1. WMoS4, ultrathin sheet, uniaxial strain of +1.5% parallel to the shortest primitive vector: HSE06 conduction band minimum below the vacuum level 4.1 eV
2. ScAl4BN6 [P3m1, #156]: PBEsol calculated smallest valence-to-conduction band gap at the same k-point 2.378 eV
3. corundum-type Lu2S3, -1% uniaxial deformation along [11-20]: SevenNet-0 (machine-learned potential) average volume per atom 24 Å³/atom
4. NbNiAl2 [I-4m2, #119]: LDA calculated band gap 0.0 eV
5. layered perovskite Sr2MoO4 [I4/mmm], at 6 GPa: PET-OMAD-S (machine-learned potential) average volume per atom 13 Å³/atom
6. Ta3NbP4 [Pmmm, #47]: PET-OMat-S (machine-learned potential) lowest Γ-point phonon frequency excluding acoustic modes (imaginary reported as negative) -147.8 1/cm
7. Li4Cl3Br [C2/m, #12]: GW (G0W0 from PBE) calculated smallest valence-to-conduction band gap at the same k-point 8.119 eV
8. SrCaZr2O6 [P4/mmm, #123]: LDA+U calculated smallest valence-to-conduction band gap at the same k-point 3.480 eV